First-principles data

With LAK on r²SCAN geometries, we obtain for an In atom (bonded to 6 O; 3.18 Å from the defect) at two interstitial H from a split H2 (charge 0; as one H on metal and a hydroxyl; the metals nearest to either H are In at 1.8 Å, Zn at 2.3 Å, In at 2.6 Å, In at 2.8 Å and In at 3.2 Å) in amorphous In-Zn oxide (In:Zn = 5:1) (remark: such values missed their lab check, which had only other elements; a learned potential made the glass) a ¹¹⁵In quadrupolar coupling constant C_Q of -252 MHz. Calculations on an In atom (bonded to 5 O; 3.74 Å from the defect) (the lower in coupling of 2 such) at an O vacancy holding two H (charge 0; as two H on metals; the missing O was bonded to 2 In and 1 Ga; nearest metals Ga at 1.9 Å, In at 2.0 Å, In at 2.1 Å, In at 3.4 Å and In at 3.8 Å) in amorphous In-Ga mixed oxide with a molar In-to-Ga ratio of 2:1 with HSE06 on r²SCAN geometries (remark: such values missed their lab check, which had only other elements; a learned potential made the glass; the structure isn't a minimum in HSE06; includes a lasting rearrangement of the glass) yield a ¹¹⁵In quadrupolar coupling constant C_Q of -383 MHz. With LAK on r²SCAN geometries, we obtain for an In atom (bonded to 6 O; 3.76 Å from the defect) at interstitial H (charge +1; as a hydroxyl; nearest metals Zn at 2.4 Å, Zn at 2.5 Å, In at 2.6 Å, Zn at 2.6 Å and Zn at 3.0 Å) in amorphous In-Zn mixed oxide with a molar In-to-Zn ratio of 2:1 (remark: such values missed their lab check, which had only other elements; a learned potential made the glass) a ¹¹⁵In quadrupolar coupling constant C_Q of 54 MHz.